Simulation summary

AlGeSc (I4/mmm) was studied in r²SCAN+rVV10 (remark: doubtful: it includes the strain energy of another functional's geometry), where its formation energy equals -0.65 eV/atom. Within r2SCAN meta-GGA, zirconium-site titanium in PdSb₃Zr₂ (P4̄m2) (with 12.5% titanium) is found to have a density of states within about 0.4 eV of the Fermi level of 0.494 states/eV per atom. Within r2SCAN meta-GGA, manganese-site gallium in full-Heusler AlCo₂Mn (site fraction 1/8) is found to have a density of states within about 0.4 eV of the Fermi level of 0.681 states/eV per atom, a spin polarisation near the Fermi level of 8.69 %, a net spin moment of the cell of 32.76 μB and a largest spin moment on one atom of 3.115 μB. Within r2SCAN meta-GGA, the Pd (0001) surface (R3̄m) (d_slab = 20.4 Å) is found to have a computed band gap of 0.00 eV. When bulk Pd (Fm-3m) is measured, the band gap is 0 eV (a metal, no gap).